With r2SCAN meta-GGA, we obtain for an O atom (bonded to 2 Ga and 1 Zn; 3.34 Å from the defect) at an O vacancy holding one H (charge +1; as H on metal; the missing O was bonded to 1 In, 1 Ga and 2 Zn; nearest metals Zn at 1.9 Å, Zn at 1.9 Å, In at 2.3 Å, Ga at 2.9 Å and Ga at 3.6 Å) in amorphous In-Ga-Zn oxide (In:Ga:Zn = 1:1:2) (remark: not checked against measurements; a learned potential made the glass; without the cell's charged background, about 0.2 eV higher per unit of positive charge; with the core hole its sign may differ) an O 1s binding energy shift in the initial-state approximation, relative to the O mean in the pristine film of -0.59 eV and an O 1s binding energy shift without final-state effects, relative to the same atom in the absence of the defect of -0.10 eV.
With DFT-LDA, we obtain for TiO₂:Al (rutile, 2 Al_Ti + 1 V_O in 16 f.u.) (film orientation: (110), strain: 50% of that for lattice match to IrO₂, configuration: lowest-energy found, space group: Cm, axes: ideal rutile (a ≤ b)) (remark: not checked against measurements; the rutile cell can't hold a distortion that may lower it; for one orientation of the dopants; the cell is polar, so this may be a frozen ferroelectric's response; undoped rutile TiO2 comes out much too soft; includes local shifts around the defects) a polarization P from ionic displacements and formal charges of 16.4 μC cm⁻².
Calculations on CCHC(C)O/Ru(101̄5) with rev-vdW-DF2 yield a Bader charge on the adsorbate (net) of -1.47 e, a work function change upon adsorption at one adsorbate per 1.35 nm² of 0.08 eV and a highest harmonic vibrational frequency of the adsorbate of 3044 cm^-1.
Calculations on the B interstitial (Bᵢ) in α-GeTe with DD-RSH-CAM (remark: a lower state may be missing; spin-orbit coupling matters here, and is left out; this method missed its lab check) yield a (2-/0) level relative to the valence band maximum of 0.20 eV and a (2-/0) level's depth below the conduction band minimum of 0.35 eV.
Calculations on the gas-phase dissociation Hf(OMe)4(NCMe) → Hf(OMe)4 + MeCN (NCMe: acetonitrile) with ωB97M-V//ωB97X-D3(BJ) (remark: not checked against measurements) yield a bond dissociation energy at 0 K of 0.30 eV.
With HSE06-D3(BJ)//r2SCAN+rVV10 with a ωB97M-V cluster correction, we obtain for the reaction H2(g) + Cl* → H* + HCl(g) (exchange with a surface group; the two bonds swap partners) at a surface C atom at a step's edge on 4H-SiC(0001) with bilayer-height steps and H termination away from the reaction site (neighbouring C site occupied by H, cell area 2.62 nm²) (remark: not checked against measurements; other bonds change too) a net reaction energy including product desorption, from separated reactants to separated products of -1.19 eV, a ΔE_rxn from the separated reactants to the adsorbed products, prior to desorption of -1.39 eV and a desorption energy E_des (gaseous product) of 0.21 eV.
Calculations on Ca on Hf's site in monoclinic HfO2 [P21/c] (charge -2, no free-carrier scattering, 1e20 defects/cm³, averaged over directions) with r2SCAN + T-matrix and Boltzmann transport (remark: this method missed its lab check on dopants that give free carriers; the host's anharmonic force constants fit less well than usual) yield a phonon thermal conductivity at 300 K with the defect's mass mismatch but unchanged force constants of 12.3 W/(m·K).
Calculations on O_i defect in amorphous In-Ga-Zn oxide, cation ratio In:Ga:Zn = 4:1:1 (at a site where it rests at charge 0 as a peroxide ion, with O bonded to In at 2.16 Å, In at 2.18 Å, and O bonded to Zn at 2.07 Å, In at 2.32 Å, In at 2.40 Å, Fermi level at the conduction band minimum, against ½O2) with HSE06 hybrid DFT (remark: a learned potential made the glass; not checked against measurements, and a related check on crystals missed; a single hole may be bound too weakly; one site in one model) yield an E_form, charge state -1 of 0.23 eV.
Calculations on Ca-doped wurtzite ZnO with Ca on 25% of cation sites ((0001) film, εxx = εyy = 0%, single SQS cell (Zn₃₆Ca₁₂O₄₈), single ferroelectric domain) with DFT-LDA (remark: not checked against measurements) yield a stiffness matrix element C11 of 182 GPa, a stiffness matrix element C12 of 121 GPa, a stiffness matrix element C13 of 109 GPa, a stiffness matrix element C33 of 143 GPa and a stiffness matrix element C44 of 35 GPa.
Calculations on a Ga atom (bonded to 4 O; 3.14 Å from the defect) at an O vacancy (charge +2; the missing O was bonded to 2 In and 1 Ga; nearest metals Ga at 2.2 Å, In at 2.5 Å, In at 2.6 Å, Ga at 3.1 Å and In at 3.4 Å) in non-crystalline In–Ga–Zn oxide with [In]:[Ga]:[Zn] = 1:4:1 with r2SCAN meta-GGA (remark: such values missed their lab check; a learned potential made the glass) yield a ⁷¹Ga quadrupolar coupling constant C_Q of 28.5 MHz and an asymmetry ηQ of the quadrupole coupling tensor of 0.65.
With PBE0-D3(BJ)//ωB97X-D3(BJ), we obtain for gaseous Cu(OH)2 (name: dihydroxocopper) (remark: not checked against measurements; the double hybrid and the other functionals disagree) an EA (vertical) of 2.15 eV, an electron affinity E(optimized neutral) − E(optimized anion) of 2.31 eV and an anion vertical electron detachment energy (VEDE) of 2.76 eV.
With harmonic transition-state theory on r2SCAN+rVV10//rev-vdW-DF2, we obtain for the reaction Hf(N(CH3)2)N* + H* → HfN* + HN(CH3)2* on Hf/N-terminated HfN(100) (remark: the same calculation in rev-vdW-DF2 missed its lab check on barriers; the program warned about an electronic state; the saddle is only one stage's, and another may be higher; DFT didn't follow the whole path) a lg(kf/s⁻¹) at 200 °C, site-normalised, unit coverages of -10.2, a lg(kf/s⁻¹) at 300 °C, site-normalised, unit coverages of -6.0, a lg(kf/s⁻¹) at 400 °C, site-normalised, unit coverages of -3.1 and a log10 of the site-normalized backward rate constant in s⁻¹ at unit coverages, 300 °C of 7.3.
Calculations on the recoil ejection of SiF from the surface of F-substituted H:Si(100)-(2×1) (1.7 F/nm² replacing H, originally one H per dimer atom) (SiF with 3 Si-Si bonds to the surface given 8.683 eV of translational energy straight out along the normal, its Si starting 1.51 Å under the highest atom, single run in a 1.18 nm² cell at 0 K) with r2SCAN molecular dynamics yield a kinetic energy of SiF along the surface normal at t = 8.8 fs of 7.70 eV, a kinetic energy of SiF along the surface normal at t = 19.3 fs of 5.39 eV, a kinetic energy of SiF along the surface normal at t = 29.8 fs of 3.65 eV, a kinetic energy of SiF along the surface normal at t = 44.8 fs of 2.59 eV, a kinetic energy of SiF along the surface normal at t = 61.3 fs of 2.02 eV and a kinetic energy of SiF along the surface normal at t = 79.3 fs of 1.47 eV.
With ωB97M-V//ωB97X-D3(BJ), we obtain for gaseous c-C4H2F4 (name: 3,3,4,4-tetrafluorocyclobutene) (remark: not checked against measurements) an adiabatic ionization energy (rearranged cation) of 10.41 eV and an anion vertical electron detachment energy (VEDE) of 0.86 eV.
With LAK + defect scattering theory, we obtain for the N interstitial (Nᵢ) in Hf₂Si [I4/mcm] (remark: not checked against measurements) a direction-averaged residual resistivity per atomic percent in the dilute limit of 63.8 μΩ cm per at.%.
Calculations on an inhibitor layer of pyridine (bound by pyridine → pyridine*) on non-crystalline SiO₂ with 4.1 surface OH groups per square nanometer (1.45 nm² of surface per supercell) with ωB97M-V//r2SCAN+rVV10 (remark: r2SCAN+rVV10 missed its lab check on layers' densities and losses; one more molecule would fit; one patch of a glass that a learned potential made; the slab has a lower form; this layer may not form) yield a coverage-dependent reaction energy per added molecule (1.4 to 2.1 molecules per nm²) of -0.76 eV and a coverage-dependent reaction energy per added molecule (2.1 to 2.8 molecules per nm²) of -0.64 eV.
Calculations on a subsurface F interstitial in IrAl(110) (Al/Ir termination) (F coverage of 2.0 atoms/nm², most favorable site 2.15 to 4.3 Å beneath the surface) with r2SCAN+rVV10 on rescaled rev-vdW-DF2 geometries (remark: the same calculation in rev-vdW-DF2 missed its lab check on pure metals) yield a reaction energy for HF(g) → F(absorbed) + ½ H₂(g) (negative if exothermic) of 4.82 eV.
With r2SCAN ΔSCF on r2SCAN+rVV10 geometries, we obtain for a surface Al atom (bonded to 6 Ni and 4 Al, and to C of the adsorbate; level with the adsorbate-free surface's top heavy atom; one of 2 alike) beside reacted CF2 (split into CF (on Al and Ni) and F (on Al)) on bare NiAl(110) surface (adsorbed at an areal density of 1.08/nm²) (remark: its lab check passed, but had no case like this; its calibration, in a metal, may not carry over; other products may be lower) an Al 2p3/2 binding energy (referenced to the Fermi level, calibrated to one measured line) of 72.47 eV.
With binary-encounter-Bethe (BEB) theory on Hartree-Fock orbitals with an ωB97M-V threshold, we obtain for gaseous Ir(CO)(PH3) (name: carbonyl(phosphine)iridium) (remark: not checked against measurements; Hartree-Fock's electronic state may differ from DFT's) a total cross section for ionization by electron impact at 50 eV of 13.2 Å², a total cross section for ionization by electron impact at 70 eV of 13.8 Å², a total cross section for ionization by electron impact at 100 eV of 13.4 Å², a total cross section for ionization by electron impact at 200 eV of 10.6 Å², a total cross section for ionization by electron impact at 500 eV of 6.29 Å² and a total cross section for ionization by electron impact at 1000 eV of 3.83 Å².
With HSE06 on r2SCAN+rVV10 geometries, we obtain for a bilayer of α-In2Se3 (fourfold side up) on α-In2Se3 (fourfold side down) in AbBcA CaBbC stacking (site order: bottom to top, uppercase = anion) (remark: not checked against measurements) a vacuum-aligned VBM (top-side vacuum, at fractional distance 0.30 from Γ to M) of -5.504 eV, a share of the VBM partial charge density in layer 1 from the bottom of 50 %, a share of the VBM partial charge density in layer 2 from the bottom of 50 %, a CBM energy at the Γ point referenced to the top-surface vacuum level of -4.135 eV, a contribution of layer 1 from the bottom to the conduction band minimum of 50 % and a contribution of layer 2 from the bottom to the conduction band minimum of 50 %.
Calculations on an ordered monolayer of the thiol C4H10S (R-SH → RS* + H*, R = butyl, H* on a surface anion) on bare rutile SnO2(110) (2.33 × 10¹⁴ molecules/cm², 1 per cell) with rev-vdW-DF2 (remark: this kind of calculation missed its lab check; sensitive to the slab's thickness; such changes were mostly too negative) yield a vacuum level shift ΔE_vac on coating, excluding band bending of -1.33 eV.
Calculations on the solution-phase equilibrium SO₄²⁻ + [Cu(H₂O)₆]²⁺ ⇌ [Cu(SO₄)(H₂O)₅]⁰ + H₂O (solvent: water) (ligand, in any protonation state: sulfate) with ωB97M-V/C-PCM//B3LYP-D4 with no outer waters (remark: the same calculation in ωB97M-V/SMD missed its lab check) yield a decadic logarithm of the complexation constant at 25 °C of 18.3.
Calculations on CH₃N(a) → CH₂N(a) + H(a) on NiSi(111)-Ni/Si with RPBE//rev-vdW-DF2 yield a barrier height from the adsorbed reactant to the transition state of 1.11 eV.
Calculations on wurtzite AlN doped with In (16.7% of all cation sites), with the dopants filling adjacent c-planes in sequence (unstressed, Al₄₀In₈N₄₈ simulation cell, collective (uniform) polarization switching through a layered hexagonal intermediate structure) with DFT (PBEsol) (remark: not checked against measurements) yield a ferroelectric switching energy barrier of 288.7 meV per formula unit, an energy of the switched state referenced to the as-built state, dopants staying on the same sites of 0.2 meV per formula unit and a Psp (half the switching charge along c) of 131.6 μC cm⁻².